Computed values

crystal, system, theory, remark, result
amorphous SiO₂ network averaging 1/6 OH group per Si atom (model stoichiometry Si₃₆O₇₅H₆), "one HCl molecule, site of lowest insertion energy in one supercell, nearest atom of the unperturbed glass 2.49 Å from its center, tightest contact H–O 1.69 Å, thermal motion neglected", r²SCAN+rVV10, the glass is a bond-switching model, sum of the net Bader charges of the molecule's atoms 0.00 e; guest molecule bond length 1.329 angstrom; max. glass-atom displacement 1.11 angstrom; host strain energy 0.15 eV
aqueous reaction H2O2 + [Si(OH)3(OGa(OH)3)]⁻ → [Ga(OH)3(OOH)]⁻ + Si(OH)4, "non-ionized species at 1 mol·L⁻¹ in pure water, solvent not modeled explicitly", ωB97M-V/SMD//B3LYP-D4, checked against only a few measurements, Gibbs free energy change for the reaction at 25 °C 21.3 kJ mol⁻¹; electronic energy of reaction 36.8 kJ mol⁻¹